DFT (r2SCAN) gives CaLuSi2 [Amm2] a formation energy of -0.66 eV per atom.